Formula  Space group  System  Theory  Remark  Computed band gap after filling with hydrogen [eV]
Cd2Mn3O8  C2/m  element: H  r²SCAN+U  -  1.42
B2 LuIr  Pm-3m, #221  element: H  DFT-r2SCAN  -  0.00
Sm2Pt2Ag  P4/mbm, #127  element: H  DFT-r2SCAN  4f levels left out  0.00